{"compound": "HfPd2Pt", "space_group": "#123", "method": "DFT-HSE06", "density of states within about 0.4 eV of the Fermi level [states/eV per atom]": 0.189}